Simulation summary

compound; symmetry; system; functional; result
Ni6GaO8; Fm-3m; -; DFT-r2SCAN; bulk elastic modulus 191 GPa
Re2Fe; I4/mmm; no spin; DFT-r2SCAN; ΔHf 0.49 eV/atom
Co3Ir; P2/c; -; DFT-r2SCAN; "shear modulus 94 GPa; Young modulus 249 GPa"
KNa7Ba4Mg4(PO4)8; P1; -; DFT-r2SCAN; cell volume per atom 12.4 Å3/atom
La3BSb(210) surface; Pm-3m; -; DFT-r2SCAN; specific surface energy 0.79 J/m²
Tl2Ge5S6; P2_1; -; vdW-DF3-opt2; "ρ 5.42 g/cm³; E_compound − E_competing phases 49 meV per atom"
CsKPtTe3; P-1; -; r2SCAN+rVV10; net magnetization 0.00 μB/atom
Li6Ba8Zn2NF23; I4/mmm; -; DFT-HSE06; computed band gap with SOC 4.32 eV